Simulation summary

The reaction [C4H9S]* + Ru(tmm)(CO)3 → [C4H9S]Ru(tmm)(CO)2* + CO (Ru(tmm)(CO)3 = tricarbonyl(trimethylenemethane)ruthenium) at a full inhibitor layer of butanethiol (bound by BuSH + F* → C4H9S* + HF; 4.2 per nm²), less one molecule per cell, on amorphous HfO2 with 6.7 F per nm² (1.19 nm² cell, gas at 10 Pa) was studied in transition-state theory on ωB97M-V//r2SCAN+rVV10 (remark: not checked against measurements; an unconfirmed saddle; one patch of a glass that a learned potential made; the slab has a lower form; with estimated vibrations), where its log10 k$_{fwd}$ (k$_{fwd}$ in s⁻¹, adsorbed reactant) at 250 °C equals -5.4.
Within transition-state theory on r2SCAN+rVV10, the reaction Ru(tmm)(CO)3 → Ru(tmm)(CO)2* + CO* (Ru(tmm)(CO)3 = tricarbonyl(trimethylenemethane)ruthenium) at a full inhibitor layer of butylamine (bound by BuNH2 → C4H10N* + ½ H2; 6.1 per nm²) on clean (111) facet of Cu (1.48 nm² supercell, gas pressure 10 Pa) (remark: not checked against measurements; a surface atom is drawn up, over an unknown barrier; from a constrained structure, not a true saddle; the final products' energy is unknown; with estimated vibrations) is found to have a base-10 logarithm of the per-site net rate in s⁻¹ at 150 °C, assuming no competing reactions of -55.7, a base-10 logarithm of the per-site net rate in s⁻¹ at 250 °C, assuming no competing reactions of -45.3 and a base-10 logarithm of the per-site net rate in s⁻¹ at 350 °C, assuming no competing reactions of -38.2.
Within transition-state theory on optB88-vdW//r2SCAN+rVV10, Mo(C6H6)2 adsorbed on a full inhibitor layer of aniline (bound by aniline → C6H6N* + ½ H2; 2.7 per nm²) on clean (110) facet of W (1.48 nm² supercell, gas pressure 10 Pa) (remark: not checked against measurements; a structure isn't fully relaxed; with estimated vibrations) is found to have a log10 of the fractional coverage of physisorbed or chemisorbed intact molecules in equilibrium with the gas at 250 °C, not counting reactions of -4.8.
Within rev-vdW-DF2//r2SCAN+rVV10, H2 adsorbed on a full inhibitor layer of N,N-dimethylaniline (bound by PhNMe2 → C8H10N* + ½ H2; 1.9 per nm²) on clean (0001) facet of Ru (1.57 nm² supercell) (remark: r2SCAN+rVV10 missed its lab check on layers' densities and losses) is found to have a ΔE$_{ads}$ for the molecularly adsorbed state (negative = stable) of -0.11 eV.
Within r2SCAN+rVV10, the reaction [CH3O3S]* + Mo(CO)6 → [CH3O3S]Mo(CO)5* + CO at a full inhibitor layer of methanesulfonic acid (bound by MeSO3H → CH3SO3* + ½ H2; 5.6 per nm²), less one molecule per cell, on bare (100) face of TiN (1.78 nm² supercell) (remark: not checked against measurements) is found to have an apparent barrier (transition state vs. separated reactants) of 0.60 eV, a barrier height measured from the adsorbed state of 1.46 eV, a reaction energy to the adsorbed products, relative to the separated reactants of -0.30 eV and a ΔE$_r$ for non-interacting reactants going to non-interacting products of 0.62 eV.
The reaction Cl* + HfCp(NMe2)3 → NMe2* + Hf(C5H5)Cl(NMe2)2 (HfCp(NMe2)3 = (cyclopentadienyl)tris(dimethylamido)hafnium) on SiO$_2$(101) (α-cristobalite, 4.9 surface Cl/nm²) (1.63 nm² supercell) was studied in rev-vdW-DF2//r2SCAN+rVV10 (remark: not checked against measurements), where its reaction energy to the adsorbed products, relative to the separated reactants equals -1.39 eV, its ΔE$_r$ for non-interacting reactants going to non-interacting products equals -1.01 eV and its energy required to desorb the gaseous product equals 0.38 eV.
Within r2SCAN+rVV10, the reaction Ru(EtCp)2 → Ru(EtCp)* + EtCp* (Ru(EtCp)2 = bis(ethylcyclopentadienyl)ruthenium) on a-Al$_2$O$_3$ surface covered with fluorine at 7.2 atoms/nm² (1.11 nm² supercell) (remark: an unconfirmed saddle; crowded by its periodic images; one patch of a glass that a learned potential made; the saddle may be that of another motion; the slab has a lower form) is found to have a q$_{Bader}$ of the reacting Al atom at the transition state of 2.56 e, a q$_{Bader}$ of the reacting F atom at the transition state of -0.89 e and a q$_{Bader}$ of the reacting Ru atom at the transition state of 0.77 e.